First-principles data

Calculations on AsLu2O8V (space group I-4m2, No. 119) with SevenNet-l3i5 (machine-learned potential) yield an elastic stiffness coefficient c44 of 53.82 GPa, a Γ-point frequency of the computational cell's topmost phonon branch of 860.3 cm⁻¹, a Voigt-Reuss-Hill Poisson ratio ν_VRH of 0.321, a longitudinal acoustic velocity (polycrystalline average) of 5.717 km/s, a transverse wave speed c_T in a polycrystalline solid of 2.936 km/s and a Θ_D (elastic) of 416.7 K.
With HSE06 hybrid DFT, we obtain for BaSrGa (space group F-43m) an elastic stiffness coefficient c44 of 6.31 GPa, a Voigt-Reuss-Hill Poisson ratio ν_VRH of 0.282, a longitudinal acoustic velocity (polycrystalline average) of 2.887 km/s, a transverse wave speed c_T in a polycrystalline solid of 1.591 km/s and a Θ_D (elastic) of 150.5 K.
With PET-MAD-S 1.6 (machine-learned potential), we obtain for S5SnSr4 (space group R-3m, No. 166) an elastic stiffness coefficient c44 of 41.97 GPa, a Voigt-Reuss-Hill Poisson ratio ν_VRH of 0.234, a longitudinal acoustic velocity (polycrystalline average) of 5.009 km/s, a transverse wave speed c_T in a polycrystalline solid of 2.953 km/s and a Θ_D (elastic) of 323.9 K.
With PET-OMAD-S (machine-learned potential), we obtain for AgCa2Sn (space group P4/mmm, No. 123) an elastic stiffness coefficient c44 of 31.16 GPa, a Voigt-Reuss-Hill Poisson ratio ν_VRH of 0.281, a longitudinal acoustic velocity (polycrystalline average) of 3.632 km/s, a transverse wave speed c_T in a polycrystalline solid of 2.003 km/s and a Θ_D (elastic) of 225.7 K.
Calculations on CuIrZn4 (space group P4/mmm, No. 123) with PET-OMAD-S (machine-learned potential) yield an elastic stiffness coefficient c44 of 20.25 GPa, a Voigt-Reuss-Hill Poisson ratio ν_VRH of 0.399, a longitudinal acoustic velocity (polycrystalline average) of 3.856 km/s, a transverse wave speed c_T in a polycrystalline solid of 1.578 km/s and a Θ_D (elastic) of 211.4 K.
With MACE-MPA-0+D3(BJ) (machine-learned potential), we obtain for BaBiCaO6P (space group R3, No. 146) an elastic stiffness coefficient c44 of 25.57 GPa, a Voigt-Reuss-Hill Poisson ratio ν_VRH of 0.341, a longitudinal acoustic velocity (polycrystalline average) of 5.200 km/s, a transverse wave speed c_T in a polycrystalline solid of 2.552 km/s and a Θ_D (elastic) of 361.6 K.
Calculations on In2Al5P3Bi4 (space group R3m) with DFT (PBEsol) yield an elastic stiffness coefficient c44 of 19.15 GPa, a Voigt-Reuss-Hill Poisson ratio ν_VRH of 0.310, a longitudinal acoustic velocity (polycrystalline average) of 3.842 km/s, a transverse wave speed c_T in a polycrystalline solid of 2.016 km/s and a Θ_D (elastic) of 220.8 K.
With MACE-MPA-0 (machine-learned potential), we obtain for BaCoIr2 (space group R3m, No. 160) an elastic stiffness coefficient c44 of 12.30 GPa and a Voigt-Reuss-Hill Poisson ratio ν_VRH of 0.328.
With DFT-LDA, we obtain for Hf2MoPd (space group Fm-3m) an elastic stiffness coefficient c44 of 76.66 GPa, a Voigt-Reuss-Hill Poisson ratio ν_VRH of 0.316, a longitudinal acoustic velocity (polycrystalline average) of 4.658 km/s, a transverse wave speed c_T in a polycrystalline solid of 2.416 km/s and a Θ_D (elastic) of 313.4 K.
With DFT (PBEsol), we obtain for FeCo3Mn4 (space group Im-3m) an elastic stiffness coefficient c44 of 155.2 GPa, a largest single-site spin moment (m_max) of 2.509 μB, a Voigt-Reuss-Hill Poisson ratio ν_VRH of 0.294, a longitudinal acoustic velocity (polycrystalline average) of 6.651 km/s, a transverse wave speed c_T in a polycrystalline solid of 3.595 km/s and a Θ_D (elastic) of 537.5 K.
With PET-OMAD-S (machine-learned potential), we obtain for Al2C4Nb5Ti (space group P3m1, No. 156) an elastic stiffness coefficient c44 of 134.2 GPa, a Voigt-Reuss-Hill Poisson ratio ν_VRH of 0.235, a longitudinal acoustic velocity (polycrystalline average) of 7.079 km/s, a transverse wave speed c_T in a polycrystalline solid of 4.167 km/s and a Θ_D (elastic) of 582.3 K.
With MACE-MPA-0 (machine-learned potential), we obtain for BLaNRh (space group P4/nmm, No. 129) an elastic stiffness coefficient c44 of 53.93 GPa, a Voigt-Reuss-Hill Poisson ratio ν_VRH of 0.299, a longitudinal acoustic velocity (polycrystalline average) of 5.496 km/s, a transverse wave speed c_T in a polycrystalline solid of 2.943 km/s and a Θ_D (elastic) of 406.1 K.
With MACE-MPA-0 (machine-learned potential), we obtain for RhSc2Zn (space group P4/mmm, No. 123) an elastic stiffness coefficient c44 of 48.79 GPa, a Voigt-Reuss-Hill Poisson ratio ν_VRH of 0.283, a longitudinal acoustic velocity (polycrystalline average) of 4.851 km/s, a transverse wave speed c_T in a polycrystalline solid of 2.667 km/s and a Θ_D (elastic) of 340.1 K.
Calculations on F6MnPb (space group R-3m, No. 166) with PET-OMat-S (machine-learned potential) yield an elastic stiffness coefficient c44 of 19.06 GPa, a Voigt-Reuss-Hill Poisson ratio ν_VRH of 0.410, a longitudinal acoustic velocity (polycrystalline average) of 3.448 km/s, a transverse wave speed c_T in a polycrystalline solid of 1.343 km/s and a Θ_D (elastic) of 190.5 K.
With PET-MAD-S 1.6 (machine-learned potential), we obtain for Al4As2NP (space group P-42m, No. 111) an elastic stiffness coefficient c44 of 73.44 GPa, a Voigt-Reuss-Hill Poisson ratio ν_VRH of 0.250, an empirically estimated Vickers hardness of 8.644 GPa, a longitudinal acoustic velocity (polycrystalline average) of 7.093 km/s, a transverse wave speed c_T in a polycrystalline solid of 4.097 km/s and a Θ_D (elastic) of 512.7 K.
Calculations on AgIn3P2Te2 (space group P-4m2) with DFT-LDA yield an elastic stiffness coefficient c44 of 26.94 GPa, a Voigt-Reuss-Hill Poisson ratio ν_VRH of 0.340, a longitudinal acoustic velocity (polycrystalline average) of 3.930 km/s, a transverse wave speed c_T in a polycrystalline solid of 1.934 km/s and a Θ_D (elastic) of 212.3 K.